Calculated properties

crystal; space group; case; method; result
C4H20B4F2N2O6; P-1; at 3 GPa; r2SCAN+D3(BJ); "crystallographic density Dx 1.696 g/cm³; average distance from each atom to its closest neighbor 1.123 Å; mean distance d_avg of the 3 nearest atoms from the F site 1.568 Å"
rhombohedral LaPt4AuGa2; R-3m; -; PBEsol; ΔHf -0.61 eV/atom